First-principles data

## VO2(IO3) [Cc]
r2SCAN+rVV10 results
mean atoms-in-molecules (AIM) basin volume for V: 6.7 Å³
mean atoms-in-molecules (AIM) basin volume for I: 14.2 Å³
mean atoms-in-molecules (AIM) basin volume for O: 14.8 Å³